* amorphous InGaZnO4, Ga atom (bonded to 5 O; 3.48 Å from the defect) at an O vacancy holding one H (charge +1; as H on metal; the missing O was bonded to 1 In, 2 Ga and 1 Zn; nearest metals Ga at 1.9 Å, Zn at 2.1 Å, In at 2.3 Å, Ga at 2.5 Å and Ga at 2.9 Å): r2SCAN meta-GGA (remark: such values missed their lab check; a learned potential made the glass) ⁷¹Ga quadrupole coupling constant (C_Q) -13.3 MHz, quadrupolar asymmetry 0.73